Simulation summary

transition-state theory on r²SCAN+rVV10 run on amorphous SiO2 film surface with an areal OH density of 4.1/nm², reaction Ru(PhEt)(Et-chd) → Ru(PhEt)* + Et-chd (Ru(PhEt)(Et-chd) = (1-ethyl-1,4-cyclohexadiene)(ethylbenzene)ruthenium) at a full inhibitor layer of trimethoxy(propyl)silane (bound by Si(nPr)(OMe)3 + H* → SiC5H13O2* + CH4O; 2.8 per nm²), 1.45 nm² slab cell, gas phase at 10 Pa (remark: not checked against measurements; crowded by its periodic images; from a constrained structure, not a true saddle; one patch of a glass that a learned potential made; the final products' energy is unknown; the slab has a lower form; with estimated vibrations) finished: log10(r_net / s⁻¹) per site at 150 °C, competing reactions neglected = -66.2, log10(r_net / s⁻¹) per site at 250 °C, competing reactions neglected = -54.0, log10(r_net / s⁻¹) per site at 350 °C, competing reactions neglected = -45.6